| Crystal | Space group | Method | Result |
|---|---|---|---|
| YIr2Si (yttrium iridium silicide) | I4_1/amd | DFT-r2SCAN | mean interband ε2 from 800 to 2500 nm 30 |
| Ca2MnVO7 | Cm | r2SCAN+U | elastic constant (C46) 18.4 GPa |
| LaNi12 | I4/mmm | DFT-r2SCAN | volume 12 Å³/atom |
| Sr3Rh4Ge4 | I-43m | DFT-r2SCAN | interband ε2 (0.5 eV) 77; interband ε2 (0.75 eV) 42; interband ε2 (1 eV) 39; interband ε2 (1.25 eV) 21; interband ε2 (1.5 eV) 14; interband ε2 (2 eV) 12 |
| SrAlF5 (strontium aluminum fluoride) | P2_1/c | DFT-r2SCAN | mean Bader charge (Sr) 1.76 e; mean Bader charge (Al) 2.64 e; mean Bader charge (F) -0.88 e |
| Tl2ThAs2O6 | C2/m | r2SCAN+rVV10 | formation energy -1.9 eV/atom |
| Na2BaSnTe4 (sodium barium tin telluride) | I-42m | DFT-HSE06 | theoretical least direct gap 1.13 eV; theoretical band gap with spin-orbit coupling 1.13 eV; theoretical least direct gap with spin-orbit coupling 1.13 eV |
| CuScSe2 | P2/m | DFT-r2SCAN | hole mass (along [10−1]) 0.39 m_e; hole mass (at 3° from [101]) 0.51 m_e; hole mass (along b) 1.0 m_e |
| SrPtCl6 | C2/c | r2SCAN+rVV10 | theoretical band gap 2.0 eV |
| Cs3IrCl7 (cesium iridium chloride) | P4/mbm | r2SCAN+rVV10 | mean Bader basin volume (Cs) 37.8 Å³; mean Bader basin volume (Ir) 13.9 Å³; mean Bader basin volume (Cl) 30.9 Å³ |
| FrNa2NbO4 | I-42m | DFT-r2SCAN | quadrupole coupling size (O) 0.844 MHz; highest NQR line (O) 0.239 MHz |
| Nb-V-Pt compound NbV2Pt9 | P4/mmm | DFT-r2SCAN | theoretical band gap with spin-orbit coupling 0.00 eV |
| Ca2Mn2Ge2N | C2/m | DFT-r2SCAN | mean Bader basin volume (Ca) 13.4 Å³; mean Bader basin volume (Mn) 14.0 Å³; mean Bader basin volume (Ge) 26.7 Å³; mean Bader basin volume (N) 15.8 Å³ |
| C14H20O4 | P-1 | r2SCAN+rVV10 | electron mass (at 3° from [110]) 4.2 m_e; electron mass (at 3° from [1−10]) 12 m_e |
| RbLi4Cu3Cl12 (rubidium lithium copper chloride) | Im-3 | DFT-r2SCAN | nearest neighbours (Cu–Cl) 2.25 Å; nearest neighbours (Li–Cl) 2.57 Å; nearest neighbours (Rb–Cl) 3.44 Å |
| V-W-Mo compound VW2Mo | P4/mmm | DFT-r2SCAN | states at the Fermi level 0.35 per eV per atom |